Sr2AlRuO6 (Fm-3m, #225)
functional: r2SCAN meta-GGA
ferromagnetic stabilization energy relative to the lowest competing magnetic order: -82.1 meV per magnetic atom

CuHgO2 (P41212, #92)
functional: r²SCAN+U
ferromagnetic stabilization energy relative to the lowest competing magnetic order: -114 meV per magnetic atom

Ba3MgMn6Cu2As6Te2 (Imm2)
functional: r2SCAN meta-GGA
ferromagnetic stabilization energy relative to the lowest competing magnetic order: -392 meV per magnetic atom

CsFeO2 (P213, #198)
functional: HSE06 hybrid DFT
ferromagnetic stabilization energy relative to the lowest competing magnetic order: -346 meV per magnetic atom